First-principles data

Formula  Symmetry  Theory  Remark  E_f [eV atom⁻¹]  experimental value
Nb2TiVO8  Imm2  r²SCAN  -  -2.9  -
AlCu3Ga2Te6  P31m, no. 157  rev-vdW-DF2  -  -0.2  -
AuInNi3  C2/m, no. 12  PBEsol  -  0.0  -
HfTaB4  P6/mmm  PBEsol  -  -0.9  -
Ba2CaSr6  C2/m, no. 12  optPBE-vdW  doubtful: it includes the strain energy of another functional's geometry  0.0  -
Cr3ScW2  Cm, no. 8  HSE06  -  0.8  -
Ni4Pt4Ru4Ta3Ti  Immm, no. 71  PBEsol  -  -0.5  -
YErNi6Si4  P6/mmm  PET-OMat-S (machine-learned potential)  not the ground state  -0.7  -
Ca2N2Rh2SiSn  P21/m, no. 11  r²SCAN  -  -0.8  -
Ba3Pd4Zn4  I-43m, no. 217  r2SCAN-L  doubtful: it includes the strain energy of another functional's geometry  -0.5  -
L12 Pt3Zr  -  vdW-DF-cx  doubtful: it includes the strain energy of another functional's geometry  -1.1  Pt3Zr (P63/mmc): formation enthalpy -552 kJ/mol (298 K)
Cs3AuO (cesium auride oxide)  P63/mmc, no. 194  LDA  doubtful: it includes the strain energy of another functional's geometry  -0.8  -
As4SiSnZn2  I-42m, no. 121  optB88-vdW  doubtful: it includes the strain energy of another functional's geometry  -0.1  -
As4Au2La3  C2/m, no. 12  r²SCAN  -  -1.2  -
MgZr2  C2/m, no. 12  LDA  doubtful: it includes the strain energy of another functional's geometry  0.1  -
Pt4S5Se5Zr  Cm, no. 8  PET-OMat-S+D3(BJ) (machine-learned potential)  doubtful: it relaxed to a cell whose proportions differ from the given one's by over 8%  -0.6  -
Ga2PtY2  C2/m, no. 12  r²SCAN  -  -1.0  -
Ge2Ir  Fm-3m, no. 225  PBEsol  -  -0.3  -
La2Pd2Pt  Immm, no. 71  r²SCAN  -  -1.0  -
Hf4O4Ti3Zr  Cm, no. 8  vdW-DF-cx  doubtful: it includes the strain energy of another functional's geometry  -1.9  -
Ge2Hf3Ni  Pnma, no. 62  HSE06  doubtful: it includes the strain energy of another functional's geometry  -0.7  -
AuPd3Ti8V4  Cm, no. 8  HSE06  doubtful: it includes the strain energy of another functional's geometry  -0.3  -
AgAu3Sr2  Fmmm, no. 69  PBEsol  -  -0.6  -
C8GeSiTi4W2  Cm, no. 8  r2SCAN+rVV10  doubtful: it includes the strain energy of another functional's geometry  0.0  -
Ge4Pd3  R-3m, no. 166  LDA  doubtful: it includes the strain energy of another functional's geometry  -0.3  -
Co4Se4Br3Cl  P1  r2SCAN+rVV10  -  -0.6  -
RbSb2  C2/m, no. 12  HSE06  doubtful: it includes the strain energy of another functional's geometry  -0.4  -
C2CuGa3La2Os4  I4mm, no. 107  PBEsol  -  -0.3  -
ScZrSi  P4/nmm  HSE06  doubtful: it includes the strain energy of another functional's geometry  -0.7  -
Co8Si  I4/mmm, no. 139  AM05  doubtful: it includes the strain energy of another functional's geometry  -0.1  -
IrO4Sc  P21/c, no. 14  r2SCAN+rVV10  -  -2.1  -
LaO6OsRa2  Fm-3m, no. 225  PBEsol  not the ground state  -2.4  -